Calculations on rhombohedral Ca₄NiO₆ (R3̄c, #167) with r²SCAN+U yield a m* of holes parallel to the (001) plane of 11 m_e and a hole effective mass along c of 5.7 m_e. Calculations on hexagonal CuNiO₂ (P6₃/mmc, #194) with r²SCAN+U yield a lightness (L*) of 53, an a* value of 16, a b* coordinate in CIELAB colour space of 30 and a C* (CIELAB color) of 34. Calculations on tetragonal Au₂Ba₂Ca (P4/mbm, #127) with DFT (r2SCAN) yield a C11 of 38.2 GPa, a C12 of 21.8 GPa, a C13 of 25.7 GPa, a C33 of 46.3 GPa, a C44 of 16.3 GPa and a C66 of 11.6 GPa. With DFT (r2SCAN), we obtain for La2Pt3AlSi4 (P-4m2) a density of states at the Fermi energy including spin-orbit interaction of 0.32 per eV per atom and an atomisation energy per atom including spin-orbit effects of 5.63 eV atom⁻¹. With DFT (r2SCAN), we obtain for tetragonal Au₂Mg₅PdSn₂ (P4/mbm, #127) a lightness (L*) of 91, an a* value of 1, a b* coordinate in CIELAB colour space of 2 and a C* (CIELAB color) of 2. Calculations on rhombohedral BiLa₃Te₃ (R3̄, #148) with hybrid DFT (HSE06) yield a calculated VBM–CBM gap of 0.86 eV. With r²SCAN+rVV10, we obtain for orthorhombic Cs₃F₂I (Immm, #71) a m_e* along b of 0.36 m_e, a conduction-band effective mass along a of 0.41 m_e and an electron effective mass along c of 0.51 m_e. With r²SCAN+U, we obtain for triclinic Ca₂MnO₆Sb (P1̄, #2) a C45 of -0.7 GPa, a C46 of -1.1 GPa and a C56 of 3.2 GPa. Calculations on Pd6AlSe2 (I4mm) with DFT (r2SCAN) yield a density of states at the Fermi level of 0.45 per eV per atom. With DFT (r2SCAN), we obtain for orthorhombic AlGa₃ (Cmmm, #65) a Ga-4s N(E_F) per eV per Ga atom of 0.12, a Ga-4p N(E_F) per eV per Ga atom of 0.23 and an Al-3p N(E_F) per eV per Al atom of 0.21. With DFT (r2SCAN), we obtain for tetragonal Cs₃F₅OZr (I4mm, #107) a mean Bader basin volume V_Bader of Cs of 37.3 Å3, a mean Bader basin volume V_Bader of Zr of 10.2 Å3, a mean Bader basin volume V_Bader of O of 21.3 Å3 and a mean Bader basin volume V_Bader of F of 17.6 Å3. With DFT (r2SCAN), we obtain for monoclinic CoCuGaLa₂ (P2₁/m, #11) a plasma frequency of 2.04 eV, an RMS Fermi velocity of 2.12 ×10⁵ m/s, a λ × ρ_0 of 27.7 ×10⁻¹⁶ Ω m², a lowest plasma frequency ω_p of 1.56 eV, a largest principal plasma frequency of 2.71 eV and a ρ_0λ along the best axis of 15.7 ×10⁻¹⁶ Ω m². Calculations on Na3CrSiO4(CO3) (P21/m) with r²SCAN+U yield an effective hole mass parallel to b of 21 m_e and a hole effective mass along the a axis of 38 m_e. Calculations on orthorhombic Au₈PdY₂ (Immm, #71) with DFT (r2SCAN) yield a maximum ρλ over the transport axes of 16.7 ×10⁻¹⁶ Ω m². Calculations on cubic Fe₂GeV (Fm3̄m, #225) with DFT (r2SCAN) yield a C11 of 279 GPa, a C12 of 133 GPa and a C44 of 132 GPa. Calculations on tetragonal CoFeRh₂ (P4/mmm, #123) with DFT (r2SCAN) (remark: metallic, and in good metals electrons carry most of the heat) yield a Pugh's ratio B/G of 2.31, a longitudinal speed of sound of 5.80 km s⁻¹, a transverse sound velocity of 3.04 km s⁻¹, an average speed of sound of 3.40 km s⁻¹, a Debye temperature of 428 K and a theoretical minimum κ_L of 1.2 W/m-K. With DFT (r2SCAN), we obtain for cubic EuH₆IrRb (F4̄3m, #216) an average Rb Bader charge of 0.76 e, an average Eu Bader charge of 1.55 e, an average Ir Bader charge of 0.05 e and an average H Bader charge of -0.39 e. With DFT (r2SCAN), we obtain for tetragonal Al₄Ni₂TiZn (I4/mmm, #139) an E_form of -0.53 eV atom⁻¹. Calculations on orthorhombic Si₃Sr₃Zn₂ (Cmcm, #63) with DFT (r2SCAN) yield an average Sr Bader charge of 1.35 e, an average Zn Bader charge of -0.31 e and an average Si Bader charge of -1.14 e. With DFT (r2SCAN), we obtain for triclinic F₆HHgPb (P1, #1) an E_form of -1.85 eV atom⁻¹. Calculations on tetragonal B₁₈Ba₂La (P4/mmm, #123) with DFT (r2SCAN) yield a Ba 5p electron count per atom (filled states) of 5.9, an occupied Ba 5p band centre relative to E_F of -12.91 eV, a La 5d electron count per atom (filled states) of 1.6, an occupied La 5d band centre relative to E_F of -4.53 eV, a La 4f electron count per atom (filled states) of 0.2 and an occupied La 4f band centre relative to E_F of -2.91 eV. With hybrid DFT (HSE06), we obtain for SrYIrO6 (P-31c) a calculated direct gap E_g^dir of 0.45 eV. With r²SCAN shifted to the HSE06 gap, we obtain for orthorhombic F₅KSe (Pnma, #62) a refractive index extrapolated to infinite wavelength of 1.54, an ion-clamped dielectric constant of 2.37, a RI at 589 nm of 1.55, a long-wavelength refractive-index anisotropy of 0.110, a birefringence at a wavelength of 589 nm of 0.116 and an Abbe number of 51. Calculations on monoclinic Ca₂CoO₆Ti (P2₁/c, #14) with r²SCAN+U yield an energy separation to the next valence band of the same spin of 0.00 eV.